crystal  space group  functional  modulus of rigidity [GPa]  Young's modulus E [GPa]
InNb6Te3Se5  P-6  r2SCAN+rVV10  51  127
Ti3NiSi3  C2/m, monoclinic  DFT-r2SCAN  83  214
trigonal BaSi2  P-3m1, trigonal  r2SCAN+rVV10  43  104
V6MnGa  Pm-3, cubic  DFT-r2SCAN  97  244